Simulation summary

interstitially incorporated H close to where the HfO2/SiO2 stack meets a strained Si0.5Ge0.5(001) layer pseudomorphic to Si (6.7 Å into the Si0.5Ge0.5 from interface 1, the upper (001) face of Si0.5Ge0.5 against SiO2, bonded to 1 Ge + 1 Si at charge +1, bonded to 1 Si at charge -1) was studied in TASK (remark: one site in one model; includes a wider rearrangement of the stack; its depth differs with its charge; the same calculation in HSE06 missed its lab check), where its effective correlation energy U for defect charge q = 0 equals -0.45 eV.
Within PBEsol ΔSCF on r²SCAN+rVV10 geometries, a surface Ru atom (bonded to 9 Ru, and to Cl and W of the adsorbate; 0.1 Å above the adsorbate-free surface's top heavy atom; one of 2 alike) beside intact adsorbed WCl5 on uncovered (0001) face of ruthenium (0.99 nm⁻² coverage) (remark: its lab check passed, but had no case like this; at best metastable, as a reacted form is lower) is found to have a BE(Ru 3d5/2) relative to the Fermi edge with single-line experimental calibration of 279.82 eV and a Ru 3d5/2 chemical shift referenced to the substrate's own Ru 3d5/2 line of -0.17 eV.
Within r²SCAN+rVV10, monoclinic HfO2, space group P21/c, doped with calcium (3.12% of cation sites) and containing 1.56% compensating oxygen vacancies (lattice-matched to the polar phase's (001) plane under -3% biaxial strain, own minimum-energy orientation, cation disorder from a single Hf31CaO63 SQS) is found to have an ECN of Ca of 5.7, an average length of bonds to Ca of 2.236 Å, an ECN of Hf of 6.5, an average length of bonds to Hf of 2.096 Å, an ECN of O of 3.4 and an average length of bonds to O of 2.098 Å.
Within RPBE, the Al vacancy on the Al-terminated (112) surface of I4/mmm Al4Ca (most stable bulk-truncated termination) (remark: the same calculation in r2SCAN missed its lab check on pure metals' adatoms) is found to have an energy barrier to migration parallel to [-110] of 0.84 eV and a Q∥ (E_f + Em) for diffusion parallel to [-110], stoichiometric crystal at 300 °C of 1.64 eV.
Within ωB97M-V//ωB97X-D3(BJ), the gas-phase dissociative ionization e⁻ + SnH2(OH2) → SnH2 + H2O⁺ + 2 e⁻ (remark: not checked against measurements) is found to have a thermochemical threshold at 0 K of 12.96 eV.
an unsupported (101) nanosheet comprising 5 cationic layers of t-Hf0.5Zr0.5O2 (P42/nmc) (Miller indices referred to a 3.6 × 3.6 × 5.2 Å cell, alternating Hf and Zr planes, 1 H2O adsorbed per 45 Å² cell on each surface) was studied in one-shot HSE06 on r²SCAN+rVV10 orbitals and geometries (remark: not checked against measurements; sensitive to the arrangement of H; the k-mesh can miss a band edge), where its χ (from bulk CBM, face with higher E_vac) equals 1.92 eV and its electron affinity from the bulk CBM at the surface with the lower vacuum level equals 1.88 eV.
the second transition state in the aqueous cleavage of the Al-N bond of Al(OH)2(H2O)-NHAl(OH)2(H2O) (a cluster model of AlN) by H2O2 (keeping its O-O bond) (3 further explicit waters, etchant at 1 mol/L, a path on which the metal first binds the new group; at this point: 2 H transfers) was studied in B3LYP-D4/C-PCM, where its r(Al–N_leaving) equals 1.943 Å and its imag. freq. (abs. value) equals 350 cm-1.
Within B3LYP-D4/C-PCM with no outer waters, [Fe(C6H5O7)(OH)(H2O)2]- in aqueous media (octahedral, sextet, ligand bound by 1 alcohol O and 2 carboxyl O, protonated at carboxyl O; ligand, in any protonation state: citrate) is found to have a bond length from Fe to the ligand's alcohol O of 1.937 Å, a min. Fe–O bond length (ligand carboxyl O) of 2.055 Å, a longest Fe–O(carboxyl) bond length of 2.080 Å, a Fe–O(hydroxo) bond length of 1.881 Å, a shortest Fe–OH2 bond length of 2.177 Å and a Fe–H2O bond length (max) of 2.183 Å.
Within DFT (r2SCAN), an O atom (bonded to 1 In, 1 Ga and 2 Zn; 3.59 Å from the defect) at an O vacancy holding one H (charge +1; as H on metal; the missing O was bonded to 2 In and 1 Ga; nearest metals In at 2.1 Å, In at 2.2 Å, Ga at 2.9 Å, Zn at 3.8 Å and Zn at 4.1 Å) in low-density amorphous InGaZnO4 (5.53 g/cm³) (remark: such values missed their lab check; a learned potential made the glass) is found to have a ¹⁷O quadrupolar coupling constant C_Q of -2.94 MHz and an electric-field-gradient (EFG) asymmetry η of 0.78.
The band of the symmetric N-H stretch of hydrogen-bonded NH2 bonded to Si (6 modes per cell) on (10-10) face of beta-Si3N4 carrying 4.5 NH2 sites and 4.5 NH sites per nm² (cell area 1.3 nm²) was studied in HSE06-D3(BJ), where its ⟨d⟩ of the stretching bonds equals 1.015 Å.
A C atom (in C5H8O2; bonded to O and 2 C, and to C of the surface) of reacted acetylacetone (enol) (turned into C6H11O2 (with CH3 from the slab, on Si)) on α-cristobalite SiO2(101) slab terminated by 2.4 Me3SiO and 2.4 OH groups per nm² of surface (0.61 nm⁻² coverage) was studied in PBEsol ΔSCF on r²SCAN+rVV10 geometries (remark: not checked against measurements; one of several forms of this termination; other products may be lower), where its shift in carbon 1s binding energy from that of carbon bonded to O and 2 C in gaseous acetylacetone at heavy-atom distances of 1.31, 1.38 and 1.49 Å equals -1.35 eV.
Within HSE06 on r²SCAN geometries, an O atom (bonded to 1 In and 3 Zn; 3.01 Å from the defect) at an O vacancy holding two H (charge 0; as two H on metals; the missing O was bonded to 2 Ga and 1 Zn; nearest metals Ga at 1.7 Å, Zn at 2.0 Å, Ga at 2.0 Å, Ga at 3.1 Å and In at 3.4 Å) in amorphous In-Ga-Zn oxide (In:Ga:Zn = 1:3:2) (remark: such values missed their lab check; a learned potential made the glass) is found to have a ¹⁷O quadrupolar coupling constant C_Q of 2.39 MHz.
HfO2 in P21/c (baddeleyite form, lattice parameters a < b < c, monoclinic angle β = 100°, under (011)[-100] shear stress only) was studied in DFT (PBEsol) (remark: the same calculation in r2SCAN missed its lab check; the functionals may not fail in the same way), where its τ_ideal (true shear stress, first peak) equals 16.8 GPa.
interstitial H near the Si0.75Ge0.25/Si(001) interface, with the Si0.75Ge0.25 pseudomorphic (6.8 Å into Si, measured from interface 1, 2 Si bonds (q = +1), 1 Si bonds (q = -1)) was studied in hybrid DFT (HSE06) (remark: one site in one model; shallow levels aren't counted), where its stable charge state q at EF = EV (Si0.75Ge0.25) equals 1 e and its stable charge state at the CBM of Si0.75Ge0.25 equals -1 e.
the ligand redistribution CrO2Cl2(g) + Zn(C2H5)2(g) → CrO2(C2H5)Cl(g) + Zn(C2H5)Cl(g) was studied in transition-state theory with Eckart tunneling on ωB97M-V//ωB97X-D3(BJ) (remark: not checked against measurements), where its log10 of the per-collision reaction probability at 100 °C in the high-pressure limit equals -10.4, its log10 of the per-collision reaction probability at 200 °C in the high-pressure limit equals -9.6, its log10 of the per-collision reaction probability at 300 °C in the high-pressure limit equals -9.0 and its log10 of the per-collision reaction probability at 400 °C in the high-pressure limit equals -8.6.
Al(N(CH3)2)F2 adsorbed on Al-terminated RuAl(100) was studied in rev-vdW-DF2, where its shortest interfacial Al–Ru bond, adsorbate Al to surface Ru equals 2.55 Å, its nearest-neighbor distance from adsorbate Al to surface Al equals 2.67 Å, its shortest interfacial N–Al bond, adsorbate N to surface Al equals 2.03 Å, its shortest interfacial F–Al bond, adsorbate F to surface Al equals 1.89 Å, its r(Al–N) within the adsorbate equals 1.95 Å and its r(C–N) within the adsorbate equals 1.48 Å.
A C atom (in C4H10Ga; bonded to 3 H and C; one of 2 alike) of reacted GaEt3 (split into C4H10Ga (on O) and C2H5 (on Mo)) on 0.5 ML O(3-fold hollow)/Mo(110)-(2×1) (0.89 nm⁻² coverage) was studied in r²SCAN ΔSCF on r²SCAN+rVV10 geometries (remark: its lab check passed, but had no case like this; other products may be lower; the hole is probably overscreened in this small cell), where its BE(C 1s) relative to the Fermi edge with single-line experimental calibration equals 284.90 eV.
MoO2Cl2 adsorbed on clean (111) facet of Cu (lateral cell area 0.88 nm², under 10 Pa of gas) was studied in transition-state theory on rev-vdW-DF2//r²SCAN+rVV10 (remark: this method missed its lab check on desorption), where its lg θeq for molecular adsorption at 250 °C, with no reactions considered equals -5.0.
An In atom (bonded to 5 O and 1 H; to 6 O without the defect; 1.98 Å from the defect) at an O vacancy holding one H (charge +1; as H on metal; the missing O was bonded to 3 In and 1 Zn; nearest metals Zn at 1.9 Å, In at 2.2 Å, In at 2.6 Å, In at 2.7 Å and Zn at 2.7 Å) in amorphous In-Zn mixed oxide with a molar In-to-Zn ratio of 1:1 was studied in DFT (r2SCAN) (remark: such values missed their lab check, which had only other elements; a learned potential made the glass), where its nuclear quadrupole interaction constant C_Q(¹¹⁵In) equals -115 MHz and its electric-field-gradient (EFG) asymmetry η equals 0.70.
Within DFT (PBEsol), F on P's site in zinc-blende AlP in F-43m (neutral, F relaxed off the site, like an interstitial beside a vacancy) is found to have a smallest eigenvalue of the on-site force-constant matrix of F of 2.0 eV/Å², an intermediate principal on-site spring constant k_mid of fluorine of 2.8 eV/Å² and an on-site IFC of F (stiffest axis) of 10.2 eV/Å².
The reaction Si-N + HF → Si-F + H-N of one molecule with one Si-N bond in hydrogenated silicon-rich silicon nitride (SRN, a-SiN:H, H atomic fraction 13%) represented by Si52N56H16 (single representative site, d(Si–N) = 1.71 Å, attacked Si coordination: 1 H + 3 N, leaving N coordination: 3 Si, ∠Si–N–Si = 115° and 118° to the breaking bond) was studied in r²SCAN+rVV10 (remark: not checked against measurements; the glass is a bond-switching model), where its reactant complex energy with respect to the isolated molecule and the empty glass equals -0.11 eV.
Within RPBE//r²SCAN+rVV10, tricarbonyl(trimethylenemethane)ruthenium adsorbed on bare W(110) (1.13 nm² cell) (remark: not checked against measurements; the adsorbed molecule has a nearly broken bond) is found to have a molecular adsorption energy (negative if bound) of -2.80 eV.
Within DFT (r2SCAN), a-In-Ga-Zn-O (In:Ga:Zn = 3:1:1) containing an O_i defect (at a site where it rests at charge 0 as a peroxide ion, with O bonded to Zn at 2.00 Å, In at 2.19 Å, In at 2.21 Å, and O bonded to In at 2.33 Å, In at 2.42 Å, Zn at 2.50 Å, In at 2.55 Å, Fermi level at the conduction band minimum, against ½O2) (remark: a learned potential made the glass; not checked against measurements, and a related check on crystals missed; a single hole may be bound too weakly; one site in one model) is found to have a formation energy of the defect in the -1 charge state of 0.31 eV.
Within HISS, V_O near the m-HfO2(001)/a-SiO2 interface (0.7 Å into the monoclinic HfO2 from interface 1, total charge +1, reaction: H in the O vacancy → the vacancy + H on a nearby anion) (remark: one path at one site in one model; not checked against measurements) is found to have a forward activation energy of 3.63 eV.
Within PBEsol on HSE06 geometries, a B interstitial in 4H-SiC in P63mc (4H polytype, charge 0, spin 1/2, about Cs symmetry, nucleus: Si with 4 C at 1.86 to 1.90 Å, 4.38 Å from the atom with the most spin, mean of 2 alike) (remark: this charge is never the stable one) is found to have an integrated spin magnetization in the atom's Voronoi volume of 0.009 electrons.
the gas-phase reaction SiMe(NMe2)3 + HF → SiF(NMe2)3 + CH4 was studied in r²SCAN-D4//PBE0-D3(BJ) (remark: not checked against measurements; the barrier from the reactants' complex may be much higher), where its ΔH^‡ at 298 K for one step, referenced to isolated reactants equals 126.9 kJ mol⁻¹.
the elementary step CH3CHC* → CH2CHC* + H* on Si-terminated MoSi2(10-11) (hexagonal phase) was studied in RPBE//rev-vdW-DF2 (remark: not checked against measurements), where its ΔrE for separately adsorbed species equals 0.34 eV.
the gas-phase dissociative ionization e⁻ + AlF3(SMe2) → AlF3⁺ + Me2S + 2 e⁻ was studied in ωB97M-V//ωB97X-D3(BJ) (remark: not checked against measurements; unsure, as CCSD(T) disagrees), where its thermochemical threshold at 0 K equals 15.43 eV.
CH3C(CH2)N* → CH3CN* + CH2* on Ni/Si-terminated NiSi(111) was studied in rev-vdW-DF2 (remark: this method missed its lab check; the surface itself rearranges), where its activation energy from the adsorbed reactant equals 1.63 eV.
Within hybrid DFT (HSE06), defect complex V_O + 2 F near the heterointerface of an amorphous Al2O3 film on amorphous InGaZn4O7 (depth in a-Al2O3 = 0.4 Å, relative to interface 2) (remark: one site in one model; a nearby site is lower; a lower state of another sort isn't counted; includes a wider rearrangement of the stack; an unsure charge correction; a lower structure may be missing; not checked against measurements) is found to have a binding energy of 2 F atoms relative to separate interstitials 3.7 Å into amorphous Al2O3 (positive if bound), Fermi level at the amorphous InGaZn4O7 valence-band edge of 1.11 eV, an E_bind (>0 if bound) with respect to 2 separate F_i at 3.7 Å inside a-Al2O3, EF at the a-InGaZn4O7 mid-gap of 3.04 eV and an Eb (positive = bound) vs. 2 isolated interstitial F atoms 3.7 Å into a-Al2O3, EF at the CBM of a-InGaZn4O7 of 3.04 eV.
three-step thermal ALD of Al3Ti with Ti(C6H6)2, AlCl3 and H2 pulses, in that order, on Al-terminated Al3Ti(110) (doses: 10 Pa for 2 s then 100 Pa for 10 s then 100 Pa for 10 s, with 5 s purges) was studied in a mean-field microkinetic model on optB88-vdW//rev-vdW-DF2 (worse than guessing on published processes) (remark: this model missed its lab check; the model has no sink for the precursor's carbon, so any that stays limits growth; saturation is unsure, as dense layers rebuild the surface; no growth of Al3Ti, with solid TiC favoured; that may be false, as this functional puts deposition too far uphill; the lack of growth may be false, as a ligand can't leave in the model), where its net Al loading per cycle at T = 100 °C equals 0.00 atoms/nm² and its net Ti loading per cycle at T = 100 °C equals 0.00 atoms/nm².
An O atom (neighbours In at 2.08 Å (which has 5 O), In at 2.11 Å (5 O), In at 2.27 Å (6 O), In at 2.27 Å (5 O)) in amorphous In-Zn oxide (In:Zn = 5:1) (defect-free, quenched sample 2) was studied in HSE06 ΔSCF on r²SCAN geometries (remark: not checked against measurements; a learned potential made the glass), where its O 1s BE shift vs. mean O BE of the defect-free film equals 0.50 eV.